Calculated properties

| Formula | Case | Theory | Remark | Result |
|---|---|---|---|---|
| dried amorphous SiO2, with strained, exposed Si and 1.4 free OH per nm² | reaction PH2(tBu) → PH(tBu)* + H* (opening one of the surface's Si-O bonds; PH2(tBu) = (tert-butyl)phosphine), 1.45 nm² cell, gas at 10 Pa | transition-state theory on r²SCAN+rVV10 | this method missed its lab check on sticking probabilities; one patch of a glass that a learned potential made; the product can fall back, so it assumes a further step that takes 1 s; the slab has a lower form; with estimated vibrations | log10 of the net rate per site in s⁻¹, ignoring competing reactions (150 °C) -5.9; log10 of the net rate per site in s⁻¹, ignoring competing reactions (250 °C) -6.7; log10 of the net rate per site in s⁻¹, ignoring competing reactions (350 °C) -7.7; log10 of the net rate per site in s⁻¹, ignoring competing reactions (450 °C) -8.5 |
| Mo(110) (clean surface) | reaction [C6H5O]* + MoO2Cl2 → Cl* + [C6H5O]MoO2Cl* at a full inhibitor layer of phenol (bound by phenol → C6H5O* + ½ H2; 2.6 per nm²), 1.54 nm² cell, gas at 10 Pa | transition-state theory on r²SCAN+rVV10 | not checked against measurements; from a constrained structure, not a true saddle; the product can fall back, so it assumes a further step that takes 1 s; the top may be a constrained point on the way into the layer; with estimated vibrations | log10 of the net rate per site in s⁻¹, ignoring competing reactions (250 °C) -14.5; log10 of the net rate per site in s⁻¹, ignoring competing reactions (400 °C) -14.5; log10 of the net rate per site in s⁻¹, ignoring competing reactions (550 °C) -14.4 |
| a-Al2O3 slab with 7.2 surface OH per nm² | reaction SiMe3Cl → SiC3H9* + Cl* (SiMe3Cl = chlorotrimethylsilane), 1.11 nm² cell, gas at 10 Pa | transition-state theory on r²SCAN+rVV10 | this method missed its lab check on sticking probabilities; one patch of a glass that a learned potential made; the product can fall back, so it assumes a further step that takes 1 s; the slab has a lower form; with estimated vibrations | log10 of the net rate per site in s⁻¹, ignoring competing reactions (150 °C) -4.2; log10 of the net rate per site in s⁻¹, ignoring competing reactions (250 °C) -6.1; log10 of the net rate per site in s⁻¹, ignoring competing reactions (350 °C) -7.5; log10 of the net rate per site in s⁻¹, ignoring competing reactions (450 °C) -8.4 |
| Ru(0001) (clean surface) | reaction Ru(C6H6)(chd) → C12H13Ru* + H* (by C-H scission; Ru(C6H6)(chd) = (benzene)(1,3-cyclohexadiene)ruthenium) at a full inhibitor layer of acetylacetone (enol) (bound by Hacac → C5H7O2* + ½ H2; 2.5 per nm²), 1.57 nm² cell, gas at 10 Pa | transition-state theory on optB88-vdW//r²SCAN+rVV10 | not checked against measurements; an unconfirmed saddle; assumes that the H is carried off; the inhibitors move aside, over an unknown barrier; with estimated vibrations | log10 of the net rate per site in s⁻¹, ignoring competing reactions (150 °C) -0.7; log10 of the net rate per site in s⁻¹, ignoring competing reactions (250 °C) -0.8; log10 of the net rate per site in s⁻¹, ignoring competing reactions (350 °C) -0.8 |
| β-Si3N4(0001) with 6.0 OH and 6.0 NH per nm² | reaction O-H* + Ru(dmpd)2 → O-Ru(dmpd)* + Hdmpd (Ru(dmpd)2 = bis(2,4-dimethylpentadienyl)ruthenium), 1.50 nm² cell, gas at 10 Pa | transition-state theory on optB88-vdW//r²SCAN+rVV10 | r2SCAN+rVV10 missed its lab check on sticking probabilities; a lower path may exist; the saddle may be that of another motion; the slab has a lower form | log10 of the net rate per site in s⁻¹, ignoring competing reactions (150 °C) -2.5; log10 of the net rate per site in s⁻¹, ignoring competing reactions (250 °C) -1.1; log10 of the net rate per site in s⁻¹, ignoring competing reactions (350 °C) -0.8; log10 of the net rate per site in s⁻¹, ignoring competing reactions (450 °C) -0.8 |
| W(110) (clean surface) | reaction [C2H6N]* + HfCp(OMe)3 → OMe* + [C2H6N]Hf(C5H5)(OMe)2 (HfCp(OMe)3 = (cyclopentadienyl)trimethoxohafnium) at a full inhibitor layer of bis(dimethylamino)dimethylsilane (bound by SiMe2(NMe2)2 → SiC4H12N* + C2H6N*; 1.3 per nm²), 1.48 nm² cell, gas at 10 Pa | transition-state theory on rev-vdW-DF2//r²SCAN+rVV10 | not checked against measurements; a structure isn't fully relaxed; from a constrained structure, not a true saddle; with estimated vibrations | log10 of the net rate per site in s⁻¹, ignoring competing reactions (150 °C) -21.7; log10 of the net rate per site in s⁻¹, ignoring competing reactions (250 °C) -19.0; log10 of the net rate per site in s⁻¹, ignoring competing reactions (350 °C) -17.1 |
| clean TiN(100) | reaction [CH3O]* + Mo(NtBu)2(NMe2)2 → NMe2* + [CH3O]Mo(NtBu)2(NMe2) (Mo(NtBu)2(NMe2)2 = bis(tert-butylimido)bis(dimethylamido)molybdenum) at a full inhibitor layer of trimethoxy(propyl)silane (bound by Si(nPr)(OMe)3 → SiC5H13O2* + CH3O*; 1.7 per nm²), less one molecule per cell,, 1.78 nm² cell, gas at 10 Pa | transition-state theory on rev-vdW-DF2//r²SCAN+rVV10 | not checked against measurements; from a constrained structure, not a true saddle; in the adsorbed product the ligand only bridges to the surface; the constraint may raise the top; the products lie above the transition state; the separated products may be too high; with estimated vibrations | log10 of the net rate per site in s⁻¹, ignoring competing reactions (150 °C) -11.1; log10 of the net rate per site in s⁻¹, ignoring competing reactions (250 °C) -10.4; log10 of the net rate per site in s⁻¹, ignoring competing reactions (350 °C) -9.9 |
| a-HfO2 slab with 6.7 surface OH per nm² | reaction O-H* + SiMe3(OMe) → O-SiMe3* + MeOH (SiMe3(OMe) = methoxytrimethylsilane), 1.19 nm² cell, gas at 10 Pa | transition-state theory on rev-vdW-DF2//r²SCAN+rVV10 | this method missed its lab check on sticking probabilities; one patch of a glass that a learned potential made | log10 of the net rate per site in s⁻¹, ignoring competing reactions (150 °C) -3.9; log10 of the net rate per site in s⁻¹, ignoring competing reactions (250 °C) -3.7; log10 of the net rate per site in s⁻¹, ignoring competing reactions (350 °C) -3.6; log10 of the net rate per site in s⁻¹, ignoring competing reactions (450 °C) -3.5 |